Within rev-vdW-DF2, the band of the bend of OH bonded to Hf and Si (mixed with the Si-O stretch of OH bonded to Si; bend of OH bonded to Si; the higher in wavenumber of 2 such; 2 modes per cell) at the reacting site before the step Hf-O-H* + HfCl4 → Hf-O-HfCl3* + HCl (earlier: HfCl4 binds at O-H and loses Cl as HCl, then H2O replaces the grafted group's Cl with OH, releasing HCl (three times)) on α-cristobalite SiO2(101) with 4.9 single silanols per nm² (1.6 nm² cell) (remark: such values missed their lab check in r2SCAN+rVV10) is found to have a harmonic freq. (intensity-weighted avg.) of 980 cm^-1.